{"compound": "ZrRh2Cu", "space_group": "Fm-3m, #225", "method": "r2SCAN", "density of states within about 0.4 eV of the Fermi energy [states/eV per atom]": 0.691}
{"compound": "HfRh6Sb", "space_group": "P4/mmm", "method": "r²SCAN+SOC", "density of states within about 0.4 eV of the Fermi energy [states/eV per atom]": 0.683}